Crystal  Symmetry  Theory  Remark  Highest phonon wavenumber at q = 0 (without LO–TO splitting) [cm⁻¹]
Sc5GeTe4  I4/m  r2SCAN  without LO-TO splitting  255
Pb6Se5  C2/m  r²SCAN+rVV10  has imaginary modes; without LO-TO splitting  147
LaCs₃I₆  P4₂/m  r²SCAN+rVV10  without LO-TO splitting  145
NaPF6  Fm-3m  r2SCAN  has imaginary modes; without LO-TO splitting  819